Q: What does HSE06 give for a (010) film of Hf3Pd2NiGaAl2 (about 12 Å thick ({10-10} on the underlying hexagonal axes))?
A: The work function φ is 4.14 eV.

Q: What does OFR2 give for the (101) LaPd$_{4}$In$_{2}$ surface [I4/mmm, tetragonal] (13.1 Å thick layer)?
A: The work function φ is 4.36 eV.